| Formula | Space group | Case | Theory | Result |
|---|---|---|---|---|
| ordered LaCI0.5Br0.5 | - | sheet | PBEsol | average DOS within approximately ±0.4 eV of the Fermi level 0.272 states/eV per atom |
| RbAu4In6 | P-6m2 | substitutional Cu on the Au site (Cu_Au) (9-fold site), 25% Cu doping | LDA | average DOS within approximately ±0.4 eV of the Fermi level 0.344 states/eV per atom |
| HfMoN2 | P-6m2 | - | LDA | average DOS within approximately ±0.4 eV of the Fermi level 0.281 states/eV per atom |
| Ti3Mo3Ga4 | Amm2 | substitutional Si on the Ga site (Si_Ga) (site 3 of 3), 25% Si doping | LDA | average DOS within approximately ±0.4 eV of the Fermi level 0.470 states/eV per atom |
| TiNb2MoN4 | P-6m2 | - | r²SCAN+rVV10 | average DOS within approximately ±0.4 eV of the Fermi level 0.444 states/eV per atom |
| LaCu2Pt3 | Cmmm | - | r2SCAN | average DOS within approximately ±0.4 eV of the Fermi level 0.399 states/eV per atom; enthalpy of mixing ΔH_mix from the P6/mmm end members LaCu5 and LaPt5 -148.6 meV per atom |
| Li2ZnSi3 | Cm | - | optB88-vdW | average DOS within approximately ±0.4 eV of the Fermi level 0.159 states/eV per atom |
| 1T-PtSe2 | - | biaxially strained by +2.4% in the (0001) plane | r2SCAN | average DOS within approximately ±0.4 eV of the Fermi level 0.228 states/eV per atom |
| NdLaTe6 | - | sheet | r2SCAN | average DOS within approximately ±0.4 eV of the Fermi level 0.368 states/eV per atom; spin polarization near EF 15.43 %; maximum local spin moment 3.116 μB |
| hP12-WB2 | - | - | revTPSS | average DOS within approximately ±0.4 eV of the Fermi level 0.271 states/eV per atom |
| NbAl5 | C2/c | - | PBEsol | average DOS within approximately ±0.4 eV of the Fermi level 0.292 states/eV per atom |
| YAu4Ag | F-43m | neutral Y-on-Au antisite, 24-atom cell | PBE | average DOS within approximately ±0.4 eV of the Fermi level 0.420 states/eV per atom |